Q: What does HSE06 give for a vacancy of Pt beside an adatom of H in free-standing monolayer 1T-PtSe2 (remark: depends on the cell's size; the same atoms are lower as another defect; a hybrid suits the metal reservoir poorly; a lower bound, as the guest's own compounds aren't counted; not checked against measurements)?
A: The formation energy at q = 0 under platinum-rich conditions with H2 gas as the hydrogen source is 3.63 eV and the formation energy at q = 0 under selenium-rich conditions with H2 gas as the hydrogen source is 2.08 eV.

Task: estimate the r2SCAN result for an O atom (bonded to 1 Ga and 2 Zn; 2.96 Å from the defect) at an O vacancy (charge 0; the missing O was bonded to 1 Ga and 3 Zn; nearest metals Zn at 1.7 Å, Zn at 1.7 Å, Zn at 1.9 Å, Ga at 2.1 Å and Ga at 3.3 Å) in a-In–Ga–Zn–O with cation ratio In:Ga:Zn = 1:3:6 (remark: not checked against measurements; a learned potential made the glass; with the core hole its sign may differ).
Answer: initial-state chemical shift of the O 1s binding energy from its mean in the defect-free film -0.37 eV and O 1s BE shift (initial state only, same atom, defective minus pristine) 0.01 eV

Q: What does HSE06 (partly with r²SCAN force constants) + T-matrix and Boltzmann transport give for a vanadium-for-indium substitution in wurtzite InN (space group P63mc, #186) (defect charge +2, conc. 1E20 cm-3, w/o free-carrier scattering, directional avg.) (remark: the same calculation in r2SCAN missed its lab check on dopants that give free carriers; the defect's scattering is probably a little low; the change in the bonds probably reaches beyond the atoms calculated; from a small supercell, whose images affect the defect strongly)?
A: The thermal conductivity (lattice part, 200 K) is 93.9 W/(m K), the thermal conductivity (lattice part, 400 K) is 49.1 W/(m K) and the thermal conductivity (lattice part, 600 K) is 34.1 W/(m K).

Task: estimate the LAK on r²SCAN geometries result for a Ga atom (bonded to 5 O; 3.50 Å from the defect) at an O vacancy (charge +2; the missing O was bonded to 1 In and 2 Ga; nearest metals Ga at 2.1 Å, Ga at 2.2 Å, In at 2.9 Å, In at 3.3 Å and Ga at 3.4 Å) in amorphous In-Ga-O with In:Ga = 1:2 (remark: such values missed their lab check; a learned potential made the glass).
Answer: ⁷¹Ga QCC (C_Q) 3.0 MHz

Q: What does PBE0-D3(BJ)/SMD//B3LYP-D4 with no outer waters give for the aqueous half-reaction [TiF2(OH)2(H2O)2] + H⁺ + e⁻ ⇌ [TiF2(OH)(H2O)3] (remark: the same calculation in ωB97M-V/SMD missed its lab check; the method's mean absolute error on like measurements is 0.38 V)?
A: The E°_red (vs. SHE) is -0.36 V.

Task: estimate the r²SCAN+rVV10 result for a shorted metal-ferroelectric-metal structure of Pca2_1 Hf0.5Zr0.5O2(001) with W(110) as top and bottom electrodes (8 cation planes, ordered alloy, bcc W strained to the film, abrupt single-domain model, polarization relative to cubic fluorite, pointing from bottom to top, one extra H atom between cation planes 6 and 7 from the bottom, one per 79 Å², neutral cell) (remark: not checked against measurements).
Answer: shortest relaxed distance from the inserted H to a O 0.97 Å and shortest relaxed distance from the inserted H to a Hf 2.48 Å

Task: estimate the r2SCAN result for an In atom (bonded to 5 O; 3.61 Å from the defect) at interstitial H (charge -1; as H on metal; nearest metals Ga at 1.7 Å, In at 1.8 Å, Ga at 2.7 Å, In at 3.1 Å and Ga at 3.3 Å) in amorphous In-Ga-O with In:Ga = 1:1 (remark: such values missed their lab check, which had only other elements; a learned potential made the glass; usually not the lowest form at this charge; includes a lasting rearrangement of the glass).
Answer: ¹¹⁵In quadrupolar coupling constant C_Q -237 MHz and η (EFG) 0.75

Task: estimate the r²SCAN with half a core hole result for an O atom (neighbours Ga at 1.83 Å (which has 4 O), Ga at 1.89 Å (6 O), Ga at 2.07 Å (5 O)) in amorphous Ga2O3 (a-Ga2O3) (defect-free, melt-quenched sample 7, broadened by 1 eV, energy scale aligned to the experimental peak of ZnO) (remark: such values missed their lab check; a learned potential made the glass).
Answer: oxygen K-edge photoabsorption onset (defined by σ reaching 0.25 Mb) 532.31 eV, O K-edge absorption centroid position in the 528–548 eV window 539.36 eV, X-ray absorption peak energy Ep (O K edge, 1st of 3 peaks) 534.5 eV, hν at the 2nd of 3 O K-edge absorption maxima 540.4 eV and photon energy at the 3rd of 3 O K-edge absorption maxima 546.0 eV